orthorhombic ordered W₀.₇₅Mo₀.₂₅N (space group Pmn2₁), V_N× defect (next to 1 Mo and 5 W), cell size N_atoms = 32 / MS-B86bl / D(E) averaged from about 0.4 eV below to about 0.4 eV above E_F: 0.446 states/eV per atom
triclinic Ba₂N₃P (space group P1̄) / HSE06 / formation energy from the elements: -1.0 eV per atom
orthorhombic AsIrTe (010) surface (space group Pca2₁), 12.3 Å thick film / TASK / electron affinity: 4.0 eV
orthorhombic ordered Ta₀.₂₅Nb₀.₇₅Ni₂Cu (space group Fmm2) / PET-OMat-S (machine-learned potential) / bulk modulus: 195 GPa
monoclinic ordered Hg₀.₆Zn₀.₄S (space group Cm) / r²SCAN / formation energy from the elements: -0.5 eV per atom
orthorhombic ordered Ba₀.₅Ca₀.₅O (010) surface (space group Pnma), 3.7 Å thick film / r2SCAN+rVV10 / electron affinity: 0.9 eV
Ta2VMoC2 (space group P3m1), neutral Mo interstitial, 24-atom cell, from the pure elements / HSE06 (remark: doubtful: it includes the strain energy of another functional's geometry) / E_form: 5.7 eV
monoclinic Ir₃Ni₇ intermetallic (space group C2/m), Hᵢ× defect, supercell size: 30 atoms, chemical potential limit: Ir-rich / PBEsol / E_form: 0.1 eV
Ti4RuAlN2 (space group P-6m2), Ir substituting for Ru, 1 in 4 / r2SCAN+SOC (remark: doubtful: it includes the strain energy of another functional's geometry) / substitution energy: -0.8 eV
tetragonal NbW intermetallic (space group P4/nmm), (001) slab, 12.9 Å thick film / r²SCAN / specific surface energy: 3.0 J/m2
triclinic K₂MoO₃S (space group P1̄), F_S defect, 1/4 substitution / DD-RSH-CAM (remark: doubtful) / calculated largest gap near E_F: 4.334 eV
Ga3AlP4 (space group I-42m), In substituting for Ga (site 2 of 2), 1 in 15 / WC / calculated largest gap near E_F: 1.506 eV / calculated gap between the highest occupied and lowest unoccupied levels: 1.506 eV
monoclinic yttrium sulfide (YS₂) (space group P2₁/c) / PBEsol / lattice parameter a: 7.817 Å / unit-cell parameter b: 3.842 Å / unit-cell parameter c: 7.717 Å / mass density: 4.386 g/cm³ / mean nearest-neighbour (NN) spacing: 2.548 Å / lattice angle β of the conventional cell: 90.03 deg; vs experimental value: YS2 (phase not stated): density = 4.25 g/cm³
orthorhombic cadmium mercury zinc selenide (CdHg₂Zn₃Se₆) (space group Pmm2) / Stillinger-Weber (force field) / average volume per atom: 25 Å^3/atom
hexagonal ordered In₁.₅Al₀.₅O₃ (space group P6̄m2), N_O defect (next to 4 In), 1/18 substitution / HSE06 / calculated largest gap near E_F: 1.608 eV / calculated gap between the highest occupied and lowest unoccupied levels: 1.608 eV / net spin magnetisation per cell: 1 μB / maximum site-projected spin moment: 0.514 μB
tetragonal Fe₄RhPd₄ intermetallic (space group I4/mmm) / HSE06 / magnetic moment per atom: 1.8 Bohr magnetons per atom
K2NiF4-type Ca2SiO4 (space group I4/mmm), Ir substituting for Ca, 1 in 10 / LDA / net spin magnetisation per cell: 1 μB / maximum site-projected spin moment: 0.762 μB
tetragonal Sc₃PdNi₂ intermetallic (space group P4/mmm), (101) slab, 12.0 Å thick film / r²SCAN / mean nearest-neighbour (NN) spacing: 2.658 Å / slab thickness between the outermost nuclei: 10.84 Å / minimum distance between any two atoms: 2.482 Å
cubic Se₈SiTa₄ (001) surface (space group F4̄3m), 10.3 Å thick film / r2SCAN+SOC / specific surface energy: 0.3 J/m2
orthorhombic scandium indium aluminum nitride (Sc₃In₂AlN₆) (space group Pmm2), V_In× defect (site 1 of 2), 48-atom simulation cell, with respect to the elemental phases / SevenNet-l3i5 (machine-learned potential) / E_form: 2.1 eV
tetragonal Mg₃PtAu₂ intermetallic (space group P4/mmm), (110) slab, 4.5 Å thick film / HSE06 (remark: doubtful) / work function: 3.8 eV
tetragonal lithium copper titanium sulfide (Li₂Cu₂TiS₄) (space group I4̄2m), (001) slab, 16.8 Å thick film / LDA (remark: doubtful: it includes the strain energy of another functional's geometry) / specific surface energy: 0.6 J/m2
monoclinic Ge₂SiY₆Zn₃ (space group C2/m) / vdW-DF3-opt1 / average volume per atom: 21 Å^3/atom
Y3C2 (space group R-3m), (11-20) surface, 5.4 Å film / PBEsol / work function: 3.0 eV
A15 PtV₃ (space group Pm3̄n), Sn_Pt defect, 1/8 substitution / r2SCAN+SOC / D(E) averaged from about 0.4 eV below to about 0.4 eV above E_F: 1.060 states/eV per atom
CGe₄, (112̄0)-oriented film, ~7 Å slab cut parallel to {110} of the cubic parent structure, with Sn occupying the outermost Ge sites / GAM (remark: doubtful) / D(E) averaged from about 0.2 eV below to about 0.2 eV above E_F: 0.340 states/eV per atom
orthorhombic hafnium niobium titanium carbide (Hf₄Nb₂TiC₇) (space group Imm2), Ta_Nb defect (site 1 of 2), 1/4 substitution / r²SCAN / D(E) averaged from about 0.4 eV below to about 0.4 eV above E_F: 0.228 states/eV per atom
MnO2 (space group Pnnm), neutral Li interstitial, 24-atom cell / HSE06 / net spin magnetisation per cell: 0.101 μB / maximum site-projected spin moment: 2.897 μB
honeycomb layered Co₂Na₃O₆Sb (010) surface, 9.1 Å thick film / r2SCAN+rVV10 / magnetic moment per atom: 0.5 Bohr magnetons per atom
monoclinic CMo₆N₃Ti₂ (space group C2), Mo_Ti× defect, cell size N_atoms = 36 / r²SCAN / mean outward displacement of first-shell atoms from the defect site: 0.008 Å / greatest distance moved by any host atom: 0.025 Å
cubic F₆Rb₂Si (110) surface (space group Fm3̄m), 5.9 Å thick film / r²SCAN / mean nearest-neighbour (NN) spacing: 1.956 Å / slab thickness between the outermost nuclei: 5.083 Å / minimum distance between any two atoms: 1.681 Å
delafossite CuO₂Sc (space group R3̄m), Al_Sc defect, 1/7 substitution / HSE06 / substitution energy: 2.0 eV